PBE gives NiAuSn8 in C222, orthorhombic (+2% biaxial strain parallel to (001), zero out-of-plane strain) a near-Fermi-level density of states (DOS, window half-width ≈ 0.2 eV) of 0.466 states/eV per atom and a ⟨σ∥⟩ (tension positive) of 2.197 GPa.

r2SCAN+rVV10 gives In4PAsSb2 in R3m (+2% biaxial strain in the (0001) plane, other dimensions held) (remark: doubtful) a near-Fermi-level density of states (DOS, window half-width ≈ 0.2 eV) of 0.027 states/eV per atom.

r²SCAN gives Nb2WMo2 in R-3m, rhombohedral (-2% equibiaxial strain in (0001)) a near-Fermi-level density of states (DOS, window half-width ≈ 0.2 eV) of 0.497 states/eV per atom and a ⟨σ∥⟩ (tension positive) of -5.907 GPa.

TPSS gives Si4GeSn3 in P2 a near-Fermi-level density of states (DOS, window half-width ≈ 0.2 eV) of 0.029 states/eV per atom.

PBEsol predicts that ZrTiN2 in R-3m, rhombohedral (+3% biaxial strain parallel to (0001), zero out-of-plane strain) has a near-Fermi-level density of states (DOS, window half-width ≈ 0.2 eV) of 0.386 states/eV per atom, an energy relative to the unstrained structure of 34.42 meV per atom and a ⟨σ∥⟩ (tension positive) of 16.55 GPa.

PBEsol predicts that HfWFe2 in Pmmm, orthorhombic (in the unit cell of HfWRu2) has a near-Fermi-level density of states (DOS, window half-width ≈ 0.2 eV) of 1.017 states/eV per atom, an average Fermi velocity of 2.651 10⁵ m/s, a spin polarization near the Fermi level of 37.21 % and a maximum atom-resolved spin moment of 1.369 Bohr magnetons.

SCAN predicts that La2NiCuSb4 in P-4m2 has a near-Fermi-level density of states (DOS, window half-width ≈ 0.2 eV) of 0.394 states/eV per atom.

PBE gives PtAl5 in P4/mmm, tetragonal (in the unit cell of NiAl5) a near-Fermi-level density of states (DOS, window half-width ≈ 0.2 eV) of 0.381 states/eV per atom, an unscreened plasma energy averaged over polarisation directions of 7.344 eV, a ħω_p,ab of 8.066 eV, a bare c-axis plasma frequency ωp,c of 5.628 eV, a directionally averaged resistivity–mean free path product of 9.019 10⁻¹⁶ Ω m² and a resistivity–mean free path product in the basal plane of 7.707 10⁻¹⁶ Ω m².

revPBE gives NiCuSi4 in P4/mmm, tetragonal (under 6 GPa) (remark: doubtful) a near-Fermi-level density of states (DOS, window half-width ≈ 0.2 eV) of 0.342 states/eV per atom.

WC predicts that CuScO2 (copper scandium oxide) in P-6m2, hexagonal has a near-Fermi-level density of states (DOS, window half-width ≈ 0.2 eV) of 0.254 states/eV per atom and an average Fermi velocity of 2.171 10⁵ m/s.

PBE gives KLaRu2O6 in P4/mmm a near-Fermi-level density of states (DOS, window half-width ≈ 0.2 eV) of 0.674 states/eV per atom and a spin polarization near the Fermi level of 8.62 %.

PBE gives TaNbVN3 in P3m1 (+1.5% uniaxial strain along [0001]) (remark: doubtful) a near-Fermi-level density of states (DOS, window half-width ≈ 0.2 eV) of 0.109 states/eV per atom.

r2SCAN+rVV10 gives Cu3Bi3Sn2 in P4mm, tetragonal (in the unit cell of Cu3In3Sn2) (remark: doubtful) a near-Fermi-level density of states (DOS, window half-width ≈ 0.2 eV) of 0.447 states/eV per atom.

PBE gives cubic perovskite potassium bismuthate a near-Fermi-level density of states (DOS, window half-width ≈ 0.2 eV) of 0.435 states/eV per atom.

PBE predicts that YScSi in I4/mmm has a near-Fermi-level density of states (DOS, window half-width ≈ 0.2 eV) of 1.268 states/eV per atom, a Hill-averaged shear modulus GH of 49.24 GPa, a Hill Young's modulus EH of 121.0 GPa, an elastic stiffness constant C11 of 119.7 GPa, an elastic stiffness constant C12 of 52.87 GPa and an elastic stiffness constant C13 of 37.33 GPa.

PBEsol predicts that NbMoPt6 in P-6m2, hexagonal (+2% uniaxial strain parallel to [0001]) has a near-Fermi-level density of states (DOS, window half-width ≈ 0.2 eV) of 0.555 states/eV per atom, an energy relative to the unstrained structure of 6.244 meV per atom and an applied uniaxial stress (σ > 0 for tension) of 6.728 GPa.